| Compound | Space group | System | Theory | Remark | Result |
|---|---|---|---|---|---|
| gaseous CF3CH2OH | - | name: 2,2,2-trifluoroethanol | binary-encounter-Bethe (BEB) theory on Hartree-Fock orbitals with an ωB97M-V threshold | not checked against measurements | electron-impact TICS at 12 eV 0.0179 Å²; electron-impact TICS at 15 eV 0.214 Å²; electron-impact TICS at 20 eV 0.956 Å²; electron-impact TICS at 30 eV 3.33 Å²; electron-impact TICS at 50 eV 6.20 Å²; electron-impact TICS at 70 eV 7.44 Å² |
| amorphous In-Ga-Zn-O (In:Ga:Zn = 3:1:1) | - | - | HSE06 | a learned potential made the glass; not checked against measurements | mean conduction-band effective mass 0.238 m_0 |
| the gas-phase reaction Sc(Me-amd)Cp2 → Sc(CH3)Cp2 + CH3NCNCH3 | - | Me-amd: N,N'-dimethylacetamidinate | CCSD(T)//PBE0-D3(BJ) | not checked against measurements | molar enthalpy of reaction at 298 K 307.3 kJ mol⁻¹ |
| the gas-phase ion-pair formation e⁻ + Pd(CO)2 → Pd(CO)⁻ + CO⁺ + e⁻ | - | - | ωB97M-V//ωB97X-D3(BJ) | not checked against measurements; unsure, as CCSD(T) disagrees | thermodynamic energy threshold E_thr at 0 K 15.21 eV |
| hydroxylated monoclinic HfO2(-111), with 2.3 terminal OH and 2.3 bridging OH per nm² | - | C atom (bonded to 3 H and Si; one of 2 alike) of intact adsorbed SiMe2(NMe2)2, coverage 0.76 per nm² | HSE06 ΔSCF on r2SCAN+rVV10 geometries | its lab check passed, but had no case like this | C 1s BE (vs. E_vac of the adsorbate-free surface, one-point calibration to experiment) 289.46 eV |
| a single Ir adatom at an A step (with a square microfacet), with Al in every second site of its edge, of Ir(111) | - | - | PBEsol | the same calculation in r2SCAN+rVV10 missed its lab check on barriers; the adatom is metastable, as it's lower once it enters or rearranges the surface; the added element's arrangement is assumed | upper-terrace surface diffusion activation energy, hop mechanism 0.410 eV; activation energy for adatom hopping along the foot of the step 1.385 eV; E_hop for descent over the step (from the upper edge) 1.047 eV; EES (hopping), descent saddle relative to terrace saddle 0.053 eV; exchange barrier for interlayer transport down the step, measured from the upper-edge site 0.095 eV; step-edge (Ehrlich–Schwoebel) barrier for interlayer exchange, descent saddle minus terrace saddle -0.900 eV |
| gaseous S3⁺ | - | doublet, rearranged, cation of: trisulfur | ωB97X-D3(BJ) | - | harmonic frequency ω_1 (of 3 modes, lowest first) 236 1/cm; harmonic frequency ω_2 (of 3 modes, lowest first) 562 1/cm; harmonic frequency ω_3 (of 3 modes, lowest first) 728 1/cm |
| Cl-transfer step from adsorbed AlHCl2 to the Co(0001) surface, AlHCl2* → AlHCl* + Cl* | - | - | r2SCAN+rVV10//rev-vdW-DF2 | the same calculation in rev-vdW-DF2 missed its lab check; a bond is so stretched that an adsorbate may be little more than its pieces; the path may not begin at the reactant's pose; the top lies below the separated reactants or products | activation energy from the adsorbed reactant -0.05 eV |
| In-O bond breaking by HCl(aq) in In2O3 modeled as an In(OH)F(H2O)-OIn(OH)2(H2O) cluster | - | 3 further explicit waters, etchant at 1 mol/L, its parts already together, a path on which the metal first binds the new group | r2SCAN-D4/SMD//B3LYP-D4 | this method missed its lab check; the change with temperature is unreliable; the metal has fewer neighbors than in many solids, so may react far more easily than its film; the metal may hold too few waters; ωB97M-V's barriers on metals are below measured ones; forms with a further bridge, which can be much lower, were left out | lg(k/s⁻¹) per bond from Eyring theory at 80 °C and c(preassociated etchant) = 1 mol/L 6.2 |
| shorted capacitor of monoclinic (P21/c) Hf0.5Zr0.5O2 (001) between Ti-ended TiN(111) electrodes | - | 8 cation planes thick, ordered alloy, clamped to the polar phase's lattice, twofold axis a along the polar phase's long axis, rock-salt TiN strained to fit the film, abrupt single-domain model, at the wider of its two interfaces | r2SCAN+rVV10 | not checked against measurements; the film reconstructed here | density of atomic contacts across the interface between film-side Zr and electrode-side Ti 13.9 per nm²; shortest contact distance between film Zr and electrode Ti atoms 3.05 Å; average length of interfacial contacts between Zr atoms of the film and Ti atoms of the electrode 3.47 Å |
| amorphous Ta2O5 with 4.7×10¹⁴ OH/cm² | - | reaction Ru(PhEt)(Et-chd) → RuC8H12* + C8H10* (Ru(PhEt)(Et-chd) = (1-ethyl-1,4-cyclohexadiene)(ethylbenzene)ruthenium), 1.27 nm² cell, gas at 10 Pa | transition-state theory on r2SCAN+rVV10 | this method missed its lab check on sticking probabilities; a lower path may exist; crowded by its periodic images; one patch of a glass that a learned potential made; the saddle may be that of another motion; the slab has a lower form; with estimated vibrations | log₁₀ of the Arrhenius prefactor for the surface reaction starting from the adsorbed state, in s⁻¹, at 250 °C 11.7; log10[k(250 °C)/s⁻¹] for the adsorbed precursor state reacting -5.4 |
| gas-phase dissociative electron attachment e⁻ + Se(OMe)2 → Se(OMe) + OCH3⁻ | - | - | B2GP-PLYP-D3(BJ)//ωB97X-D3(BJ) | not checked against measurements | thermodynamic energy threshold E_thr at 0 K 0.90 eV |
| HfNi2Si2 | I4/mmm | averaged over orientations, single crystal with fully diffuse surfaces | PBEsol + a Boltzmann size-effect model | not checked against measurements; its bulk resistivity comes from a calculation that missed its lab check | ρ(295 K) of a square wire, w = h = 5 nm 33.1 μΩ cm; ρ(295 K) of a square wire, w = h = 10 nm 22.8 μΩ cm; ρ(295 K) of a square wire, w = h = 20 nm 17.6 μΩ cm; ρ(295 K) of a square wire, w = h = 50 nm 14.6 μΩ cm |
| β-silicon nitride | - | O–O complex (O_i–O_i), charge -1, spin 1/2, about C1 symmetry | DD-PBE0 on HSE06 geometries | - | total net spin on nitrogen atoms 0.88 electrons; total net spin on oxygen atoms 0.08 electrons; total net spin on silicon atoms 0.04 electrons |
| surface step (CH3)3CN* + O* → CH3C(CH2)(CH3)N* + OH* on the (111) face of molybdenum | - | - | optB88-vdW//rev-vdW-DF2 | the same calculation in rev-vdW-DF2 missed its lab check | transition-state energy relative to the separately adsorbed reactants 1.07 eV |
| gaseous BrO2⁺ | - | singlet, cation of: bromine dioxide | ωB97X-D3(BJ) | - | central atom–ligand distance d(Br–O) 1.607 Å; O–Br–O interatomic angle 112 deg |
| decomposition of adsorbed CH3N(CH)CH to adsorbed CH3NCH and adsorbed CH on Al/Rh-terminated RhAl(110) | - | - | rev-vdW-DF2 | not checked against measurements | surface reaction energy ΔE, each adsorbate in its own cell -0.17 eV |
| Al(Me-amd)Cl2 adsorbed on Al-terminated RuAl(100) | - | Me-amd: N,N'-dimethylacetamidinate | rev-vdW-DF2 | this method missed its lab check on binding energies | harmonic-oscillator adsorption free energy at 10 Pa, 200 °C -0.74 eV; harmonic-oscillator adsorption free energy at 10 Pa, 300 °C -0.41 eV; harmonic-oscillator adsorption free energy at 10 Pa, 400 °C -0.08 eV |
| gas-phase reaction AuCl(CNMe) → AuCl + CNMe | - | CNMe: methyl isocyanide | r2SCAN-D4//PBE0-D3(BJ) | this method missed its lab check | bond dissociation enthalpy at 298 K 293.2 kJ mol⁻¹ |
| polar orthorhombic HfO2 with Ti substituting for 6.25% of the cations | - | (111) film at -1% biaxial strain, one quasi-random Hf30Ti2O64 cell, uniform polarization reversal with the polar and spacer layers swapping roles | PBEsol | not checked against measurements | energy barrier to polarisation reversal, ΔEb 71.0 meV per formula unit; total energy change on polarization reversal with the dopant configuration frozen 0.0 meV per formula unit; Ps = ΔP/2 along the c axis 57.2 μC/cm2 |
| hydroxylated m-ZrO2(-111) at a bridging OH coverage of 4.5 nm⁻² | - | surface O atom (bonded to 3 Zr, and to Hf of the adsorbate; 0.9 Å below the adsorbate-free surface's top heavy atom) beside the adsorbed product of the step O-H* + Hf(NMe2)4 → O-Hf(NMe2)3* + HNMe2, coverage 0.75 per nm² | r2SCAN ΔSCF on r2SCAN+rVV10 geometries | its lab check passed, but had no case like this; the product may have lower forms | O 1s BE (vs. E_vac of the adsorbate-free surface, one-point calibration to experiment) 534.61 eV; O 1s chemical shift referenced to the substrate's own O 1s line -0.05 eV; initial-state contribution to the O 1s core-level shift relative to the substrate peak -0.02 eV; core-hole screening contribution to the O 1s BE shift relative to the substrate signal -0.03 eV |
| W interstitial inside the layer of free-standing monolayer 2H-WSe2 | - | - | dielectric-dependent range-separated hybrid r2SCAN | a charge is only barely stable | ground-state charge for electron chemical potential at midgap 0.00 e; highest stable charge state 2 e; lowest accessible stable charge state q -1 e |
| chlorine-terminated Si(001)-2×1 surface, in-plane strain +3.0% (positive = tensile) | - | reaction GeH4(g) + Cl* → H* + GeH3Cl(g) (exchange with a surface group; the two bonds swap partners) at a surface Si atom, 2.51 nm² cell | transition-state theory on HSE06-D3(BJ)//r2SCAN+rVV10 | not checked against measurements | lg(r/s⁻¹) per free surface site, gas → TS, 1 Torr, 400 °C -7.0; lg(r/s⁻¹) per free surface site, gas → TS, 1 Torr, 600 °C -4.6; lg(r/s⁻¹) per free surface site, gas → TS, 1 Torr, 800 °C -3.0; lg(r/s⁻¹) per free surface site, gas → TS, 1 Torr, 1000 °C -2.0 |
| reaction of adsorbed cyclo[CCH(O)CHCHCHCH2] with adsorbed O to adsorbed cyclo[CCH(O)CHCHCHCH] and OH on Rh(211) | - | - | harmonic transition-state theory on optB88-vdW//rev-vdW-DF2 | the same calculation in rev-vdW-DF2 missed its lab check on barriers | log10 of the forward rate constant in s⁻¹ at 200 °C, per site at unit coverages -0.9; log10 of the forward rate constant in s⁻¹ at 300 °C, per site at unit coverages 1.5; log10 of the forward rate constant in s⁻¹ at 400 °C, per site at unit coverages 3.2; log10 kb (s⁻¹ per site, unit coverages) at 300 °C -2.3 |